Computed values

When Pd-site Cu (CuPd) (next to 2 Ga, 8 Pd and 2 Zr) in tetragonal ZrPd6Ga (P4/mmm) (1 of 24 replaced) is calculated with HSE06 (remark: doubtful), the electronic density of states near the Fermi level (within about 0.4 eV) is 0.169 states/eV per atom. We ran r2SCAN+SOC on tetragonal Y3Cu (P4/mmm) and found that its electronic density of states near the Fermi level (within about 0.4 eV) is 1.258 states/eV per atom. When a neutral Al vacancy (VAl) in tetragonal Ca3Pd4Al4 (I-42m) (cell size N_atoms = 33) is calculated with PBEsol, the electronic density of states near the Fermi level (within about 0.4 eV) is 0.474 states/eV per atom. When V substituting for Co (6-fold site) in Hf4Co7Ge6 (Im-3m) (7.14% V) is calculated with rMGGAC, the electronic density of states near the Fermi level (within about 0.4 eV) is 0.473 states/eV per atom. We ran HSE06 on a neutral Pd vacancy (VPd) (next to 12 Pd) in cubic Pd7Te (Fm-3m) (cell size N_atoms = 32) and found that its electronic density of states near the Fermi level (within about 0.4 eV) is 0.854 states/eV per atom. We ran OFR2 on hexagonal Ba2PtCuSb2 (P-6m2) (remark: doubtful) and found that its electronic density of states near the Fermi level (within about 0.4 eV) is 0.374 states/eV per atom. We ran HSE06 on Sn-site Al (AlSn) in trigonal TaSn2 (P3112) (1 of 18 replaced) and found that its electronic density of states near the Fermi level (within about 0.4 eV) is 0.340 states/eV per atom. We ran HISS on Ag substituting for Ir (site 1 of 3) in Ta3Ir5 (Cmmm) (1 in 20) and found that its electronic density of states near the Fermi level (within about 0.4 eV) is 0.457 states/eV per atom. When Sb substituting for Se in a sheet of NbWS3Se (1 in 6) is calculated with r2SCAN, the electronic density of states near the Fermi level (within about 0.4 eV) is 0.409 states/eV per atom. We ran BEEF-vdW on a neutral Al antisite on the Ni site (AlNi) (6-fold site) in rhombohedral Ni2CuAl5 (R3m) (cell size N_atoms = 32) and found that its electronic density of states near the Fermi level (within about 0.4 eV) is 0.443 states/eV per atom. We ran HSE06 on tetragonal Mg3Zr (P4/mmm) and found that its electronic density of states near the Fermi level (within about 0.4 eV) is 0.476 states/eV per atom. We ran HSE06 on monoclinic Ag3TeS3 (P21/m) and found that its electronic density of states near the Fermi level (within about 0.4 eV) is 0.181 states/eV per atom.